Compound  Space group  Case  Theory  Remark  Result
LaTlO3  P6_3/mmc, #194  lattice fixed to that of LaInO3  PBEsol  -  theoretical smallest valence-to-conduction band gap at the same k-point 1.735 eV
Sc2Ru3Ga  Cmmm, #65  -  PET-MAD-S 1.6 (machine-learned potential)  -  lowest optical-branch frequency at the BZ center (negative for an imaginary mode) 104.5 cm⁻¹
HfSnGe2O8  Cm, #8  -  HSE06  -  ⟨d⟩ from the Sn site to its 6 NNs 2.051 angstrom
LiNbOsSi  F-43m, #216  -  MACE-MPA-0+D3(BJ) (machine-learned potential)  without LO-TO splitting  maximum zone-center phonon frequency (no LO-TO splitting) 512 cm⁻¹
CaIn4Bi2  C2/m, #12  -  vdW-DF3-opt2  -  formation energy -0.22 eV per atom
In3AlBi4  Pm  -  PBEsol  -  lowest optical-branch frequency at the BZ center (negative for an imaginary mode) 15.10 cm⁻¹
ZrCuGe  P-62m, #189  -  MACE-MPA-0 (machine-learned potential)  -  formation energy -0.56 eV per atom
ordered MoGe0.4Si0.6  P4/mmm, #123  -  PET-OMAD-S (machine-learned potential)  -  volume 14.1 Å^3/atom
ZrMo2O8  C2/m, #12  -  HSE06+D3(BJ)  -  theoretical smallest valence-to-conduction band gap at the same k-point 4.757 eV
Nb3CoMo4  P4/mmm, #123  -  HISS  -  volume 15.8 Å^3/atom
BaPbS2  Pm, #6  -  r2SCAN+SOC  doubtful: it includes the strain energy of another functional's geometry  formation energy -1.52 eV per atom
CaMg2Bi2  P-3m1, #164  under an applied pressure of 2 GPa  PBEsol  without LO-TO splitting  maximum zone-center phonon frequency (no LO-TO splitting) 244 cm⁻¹
ordered Cd0.75Zn0.25Te  Pmm2, #25  -  DD-r2SCANH+SOC  -  theoretical bandgap 1.62 eV
SnTi2S6  C2/m, #12  lattice fixed to that of SnTi2Se6  rVV10  without LO-TO splitting  maximum zone-center phonon frequency (no LO-TO splitting) 348 cm⁻¹
VFe3Se4  P-43m, #215  -  PBEsol  -  volume 20.2 Å^3/atom
La5YCl6  Cm, #8  -  LDA  doubtful: it includes the strain energy of another functional's geometry  enthalpy of mixing ΔH_mix from the R-3m end members YCl and LaCl -16.09 meV per atom
MgPb2SnSe4  C2/m, #12  under an applied pressure of 3 GPa  HSE06  -  theoretical smallest valence-to-conduction band gap at the same k-point 0.804 eV
ordered Mg0.25Zn0.75O  P3m1, #156  uniaxial [0001] strain of +2.25%, laterally clamped  rigid-ion Morse (force field)  -  strain energy 3.081 meV per atom; uniaxial normal stress (compression negative) 3.764 GPa
Ge7SSe5Te  R3m, #160  -  r2SCAN  doubtful: it relaxed to a cell whose proportions differ from the given one's by over 8%  formation energy -0.14 eV per atom
MgRuPb2O6  C2/m  -  r2SCAN  doubtful  formation energy -1.52 eV per atom
In6N3PAs2  P31m, #157  -  SG4  -  volume 20.8 Å^3/atom
CsRbSi2H4  P1, #1  -  PBEsol  -  volume 24.0 Å^3/atom
BaCa2S3  Immm, #71  -  SevenNet-l3i5 (machine-learned potential)  without LO-TO splitting  maximum zone-center phonon frequency (no LO-TO splitting) 287 cm⁻¹
CaGe  Cmcm, #63  biaxially strained by +1.5% in the (001) plane  r2SCAN  -  longest Ge bond length in the first coordination shell 2.586 angstrom; ε_⊥ (normal to the (001) plane) -0.759 %